Formula & System & Functional & Remark & Calculated E$_{LUMO}$ − E$_{HOMO}$ of the doped cell over the sampled k-points [eV] \\
\hline
SnO2 (P42/mnm) with Ce on 3.12% of the Sn sites (8.6×10²⁰ cm⁻³) & periodic array of neutral dopants, at the undoped r2SCAN lattice, no spin-orbit coupling & TASK on r2SCAN geometries & not checked against measurements; other states lie between the host-like edges & 2.675 \\
SnO$_2$ (tetragonal, P42/mnm) with 6.25% Nb occupancy of the Sn site (1.7×10²¹ cm⁻³) & periodic array of neutral dopants, at the undoped r2SCAN lattice, no spin-orbit coupling & HSE06 on r2SCAN geometries & not checked against measurements; other states lie between the host-like edges & 0.055 \\
β-Ga$_2$O$_3$ (space group C2/m) doped with 6.3×10²⁰ cm⁻³ W substituting for 1.67% of the Ga & periodic array of neutral dopants, site beside 6 O, at the undoped r2SCAN lattice, site symmetry m, no spin-orbit coupling & TASK on r2SCAN geometries & not checked against measurements; other states lie between the host-like edges & 0.237 \\
4H-SiC (P63mc) doped with germanium to 1.3×10²¹ cm⁻³ (2.78% of the silicon sites) & periodic array of neutral dopants, site beside 4 C (hexagonal), at the undoped r2SCAN lattice, site symmetry 3m, no spin-orbit coupling & TASK on r2SCAN geometries & not checked against measurements; another form is close in energy, and other methods may prefer it & 2.964 \\
P-4m2 Si$_3$Ge with 7.5×10²⁰ C atoms/cm³ occupying 2.08% of the Si positions & ordered alloy, periodic array of neutral dopants, site beside 4 Si, at the undoped r2SCAN lattice, site symmetry -42m, no spin-orbit coupling & r2SCAN & not checked against measurements; another form is close in energy, and other methods may prefer it & 0.541 \\
In2O3 (Ia-3) with Sb on 3.12% of the In sites (9.5×10²⁰ cm⁻³) & periodic array of neutral dopants, site beside 6 O, at the undoped r2SCAN lattice, site symmetry -3, no spin-orbit coupling & HSE06 on r2SCAN geometries & not checked against measurements; another form is close in energy, and other methods may prefer it; its carriers just fill a band of the ordered array, and might be free in a random alloy & 0.397 \\
SnO2 (P42/mnm) with S on 3.12% of the O sites (1.7×10²¹ cm⁻³) & periodic array of neutral dopants, at the undoped r2SCAN lattice, site symmetry m, no spin-orbit coupling & HSE06 on r2SCAN geometries & not checked against measurements; another form is close in energy, and other methods may prefer it; other states lie between the host-like edges & 2.353 \\
monoclinic β-Ga$_2$O$_3$ (C2/m) with 4.17% of the Ga atoms replaced by Al (1.6×10²¹ cm⁻³) & periodic array of neutral dopants, site beside 6 O, at the undoped r2SCAN lattice, site symmetry m, no spin-orbit coupling & r2SCAN & not checked against measurements; another form is close in energy, and other methods may prefer it & 2.987 \\